Calculated properties

RPBE//rev-vdW-DF2 predicts that RhCl3* dissociation to RhCl2* + Cl* on NH/Rh(111) with 7.9 NH species/nm² (periodic surface cell of 1.01 square nanometres) (remark: the layer rearranges into a higher form than its reference, and a lower one may exist; the clean surface's value is doubtful) has an energy of the transition state less that on the clean surface, both relative to the gas of 1.12 eV. rev-vdW-DF2 gives the CH3OH* → CH2OH* + H* step on the (10-15) facet of Ru precovered with 2.2 TMM per nm² (1.35 nm² cell, tmm: trimethylenemethane) (remark: this method missed its lab check on clean surfaces' barriers; the layer has a lower arrangement that the search missed; the barrier may be far too high, as the path may not begin at the reactant's lowest pose; counts from the reactant's rearranged layer; the top may be too high, as its layer is in a higher form than the reactant's; the search may have missed a lower arrangement of the layer) an energy of the transition state less that on the clean surface, both relative to the gas of 0.44 eV. rev-vdW-DF2 predicts that the reaction Mo(CH2CHCH2)Cp(CO)2* → Mo(CH2CHCH)Cp(CO)2* + H* on Mo(110) precovered with 9.1 NH per nm² (1.75 nm² cell) (remark: this method missed its lab check on clean surfaces' barriers; the layer has a lower arrangement that the search missed; the layer rearranges into a higher form than its reference, and a lower one may exist; it binds differently on the clean surface) has an energy of the transition state less that on the clean surface, both relative to the gas of 2.34 eV.